Calculated properties

PET-OMat-S (machine-learned potential) run on SnMn2Cr (space group Fm-3m, no. 225) finished: mean atomic volume = 14 A^3/atom
PBEsol run on Eu2STe (space group P4/mmm) finished: mean carrier speed at the Fermi energy = 1.382 10⁵ m/s, largest local spin magnetic moment μ_spin = 6.581 μB